LaNi2Si in #166 by r2SCAN → ρ_ph(300 K) along the best-conducting direction (r2SCAN) 12.34 micro-ohm cm, ρ_max/ρ_min over crystal directions in r2SCAN 3.86, ρ_ph(77 K) from Ziman's formula with r2SCAN 2.68 micro-ohm cm, temperature coefficient of resistivity (TCR) due to electron-phonon scattering at 300 K, calculated with r2SCAN 0.363 % per K, electron transport lifetime τ_tr at 300 K (Drude model, r2SCAN) 12.1 fs, ħω_p (r²SCAN) 4.97 eV